| formula | symmetry | method | result |
|---|---|---|---|
| monoclinic rubidium europium tungsten oxide RbEuW2O8 | #15 | DFT-r2SCAN | nearest neighbours (W–O) 1.78 Å; nearest neighbours (Eu–O) 2.33 Å; nearest neighbours (Rb–O) 2.89 Å |
| tetragonal NbCuGeSi | #129 | DFT-r2SCAN | interband ε2 (0.5 eV) 36; interband ε2 (0.75 eV) 28; interband ε2 (1 eV) 24; interband ε2 (1.25 eV) 19; interband ε2 (1.5 eV) 19; interband ε2 (2 eV) 29 |
| orthorhombic protactinium iron boride PaFe2B6 | #71 | DFT-r2SCAN | energy of formation -0.48 eV per atom |
| tetragonal calcium zinc germanide CaZn2Ge2 | #139 | DFT-r2SCAN | states at the Fermi level per eV per atom of its element (Ca 3d) 0.20; states at the Fermi level per eV per atom of its element (Zn 3d) 0.009; states at the Fermi level per eV per atom of its element (Ge 4s) 0.051; states at the Fermi level per eV per atom of its element (Ge 4p) 0.20 |
| hexagonal vanadium diboride | - | DFT-r2SCAN | daylight through a 10 nm film 31 %; width of hyperbolic range 0.00 eV; mean interband ε2 from 800 to 2500 nm 36 |
| hexagonal barium tin nitride Ba3SnN | #194 | r²SCAN+rVV10 | interband ε2 (0.5 eV) 18; interband ε2 (0.75 eV) 5.1; interband ε2 (1 eV) 2.2; interband ε2 (1.25 eV) 2.4; interband ε2 (1.5 eV) 6.2; interband ε2 (2 eV) 8.7 |
| rhombohedral Sc6SeO12 | #148 | DFT-r2SCAN | mean Bader charge (Sc) 2.11 e; mean Bader charge (Se) 2.91 e; mean Bader charge (O) -1.30 e |
| tetragonal Ca6As2ON | #123 | DFT-r2SCAN | mean Bader charge (Ca) 1.35 e; mean Bader charge (As) -2.26 e; mean Bader charge (O) -1.55 e; mean Bader charge (N) -2.04 e |
| tetragonal magnesium iridium gallium boride Mg2Ir5GaB2 | #127 | DFT-r2SCAN | bulk modulus 237 GPa |
| cubic intermetallic ScCuZnIn | #216 | DFT-r2SCAN | interband ε2 (0.5 eV) 4.9; interband ε2 (0.75 eV) 7.1; interband ε2 (1 eV) 8.9; interband ε2 (1.25 eV) 11; interband ε2 (1.5 eV) 15; interband ε2 (2 eV) 31 |
| triclinic C15H13ClNO2PSe | #2 | r²SCAN+rVV10 | distance to the next valence band 0.00 eV |
| tetragonal intermetallic EuBi2 | #141 | r²SCAN+rVV10 | nearest neighbours (Bi–Bi) 3.19 Å; nearest neighbours (Eu–Bi) 3.38 Å |
| rhombohedral intermetallic Ni2GaAl4 | #166 | DFT-r2SCAN | volume 15.7 Å³ per atom |
| orthorhombic lanthanum nickel silicide La3Ni2Si2 | #71 | DFT-r2SCAN | mean Bader charge (La) 1.35 e; mean Bader charge (Ni) -0.80 e; mean Bader charge (Si) -1.23 e |
| BaAu2As2 | P21/m | DFT-r2SCAN | plasma frequency 3.67 eV; rms Fermi velocity 5.54 ×10⁵ m/s; resistivity times mean free path 22.0 ×10⁻¹⁶ Ω m²; lowest plasma frequency 2.17 eV; highest plasma frequency 4.36 eV; resistivity times mean free path along best axis 16.2 ×10⁻¹⁶ Ω m² |
| rhombohedral cesium cerium yttrium selenide Cs4CeY3Se8 | #166 | r²SCAN+rVV10 | mean electron mass 0.55 electron masses |
| monoclinic potassium uranium titanium sulfide K2UTiS6 | #8 | r²SCAN + spin-orbit coupling | valence spin splitting 12 meV; conduction spin splitting 9 meV; conduction spin splitting coefficient α 0.13 eV Å |
| SrLaZn10 | Pmmm | DFT-r2SCAN | energy of formation -0.29 eV per atom |
| tetragonal intermetallic Rh5CuZn4 | #123 | DFT-r2SCAN | field gradient Vzz (Cu) 0.51 ×10²¹ V/m²; field gradient's asymmetry (Cu) 0.00; quadrupole coupling size (Cu) 2.69 MHz; highest NQR line (Cu) 1.35 MHz |
| orthorhombic cesium palladium rhodium fluoride CsPdRhF6 | #74 | r²SCAN shifted to the HSE06 gap | onset of direct absorption at 1 per μm 3.18 eV; calculated onset above band gap 0.08 eV; onset of direct absorption at 10 per μm 3.75 eV; direct absorption at 589 nm 0.00 per μm; efficiency of an ideal solar cell 0.5 μm thick by direct absorption 2.8 % |
| hexagonal magnesium nickel iridium boride Mg3Ni2Ir3B | #189 | DFT-r2SCAN | calculated band gap with spin-orbit coupling 0.00 eV |
| monoclinic intermetallic CuAgAu | #11 | DFT-r2SCAN | mean interband ε2 from 800 to 2500 nm 29 |
| hexagonal gadolinium rhodium aluminum germanide Gd3RhAl3Ge2 | #189 | DFT-r2SCAN | resistivity times mean free path along worst axis 39.8 ×10⁻¹⁶ Ω m²; spin polarisation of current 52 % |
| C6H18N2O6S2Zn | C2/c | r²SCAN+rVV10 | bulk over shear modulus 2.51; longitudinal sound speed 4.24 km/s; transverse sound speed 2.16 km/s; mean sound speed 2.43 km/s; Debye temperature 343 K; minimum lattice thermal conductivity 1.1 W/(m K) |